Calculated properties

[r²SCAN] cobalt distannide(3 2 1) surface in I4/mcm: surface energy per unit area = 0.81 J/m^2